Simulation summary

When the Sr_Mo defect in 3R-molybdenum disulfide is calculated with DFT-HSE06 (remark: this charge state isn't settled), the shortest Sr–S bond length, q = -3 is 2.68 Å and the Sr displacement from the ideal lattice site, charge state -3 is 0.02 Å.